*BH3 + *F → *BH2 + *HF on Ru(0001) was studied in harmonic transition-state theory on optB88-vdW//rev-vdW-DF2 (remark: the same calculation in rev-vdW-DF2 missed its lab check on barriers), where its log10 of the forward rate constant in s⁻¹ (200 °C, per site at unit coverages) equals 2.0, its log10 of the forward rate constant in s⁻¹ (300 °C, per site at unit coverages) equals 3.9, its log10 of the forward rate constant in s⁻¹ (400 °C, per site at unit coverages) equals 5.3 and its log10 of the backward rate constant in s⁻¹ (300 °C, per site at unit coverages) equals 10.3.